Computed values

low-density amorphous InGaZnO₄ (5.24 g/cm³), O atom (bonded to 1 In, 1 Ga and 1 Zn at 1.85 to 2.14 Å), pristine, quenched model 1 | LAK on r2SCAN geometries (remark: such values missed their lab check; a learned potential made the glass) | quadrupole coupling C_Q of ¹⁷O 3.47 MHz